Simulation summary

compound  space group  system  functional  enthalpy of formation [eV atom⁻¹]
Cd2BeTe2I2  C2, #5  -  r2SCAN+rVV10  -0.49
intermetallic Ru3Ir  P6_3/mmc, #194  -  r2SCAN  -0.06
intermetallic Ba4Bi3  I-43d, #220  -  PBEsol  -0.97
intermetallic Pt2Zn  Pnma, #62  -  r2SCAN  -0.45
manganese chromium nitride (MnCr7N16)  P-6m2, #187  -  r2SCAN  -0.28
Ba5Hf3O10(O2)  P2/m, #10  -  r2SCAN+rVV10  -3.38
In15Sn16SbO56  R-3m  -  r2SCAN  -1.74
Bi2Si2O7  P-1, #2  spin-paired calculation  B3LYP  -2.21
Ta2ReAu  P4/mmm  -  r2SCAN  -0.29
La15AgCu16O48  Cm  -  r2SCAN+U  -2.12
Ga7BN8  Cm  -  r2SCAN  -0.61
sodium strontium niobium oxide (Na3SrNb4O12)  Im-3, #204  -  r2SCAN  -2.86
Li2Ag4Be3Ge3S12  Pc  -  HSE06  -0.70
Cs2HfO2(O2)  C2/c, #15  -  r2SCAN  -2.36
KIn6SbAs4Te2  P-4m2, #115  -  r2SCAN  -0.49
Ca4NiAu7  P1  -  r2SCAN  -0.68